compound  case  theory  remark  bulk-normalized polar displacement at the slab center (component along the bulk polarization) [%]  surface-normal component of the polar displacement at mid-thickness (cations vs. anions, toward the positive face) [Å]
slab model of the orthorhombic Pca21 ZrO$_{2}$ (011) surface (free-standing, 8 cation layers)  polar axis c, with 3 × (O replaced by 2 F) on each face per 38 Å² cell  r2SCAN+rVV10  not checked against measurements  59  0.089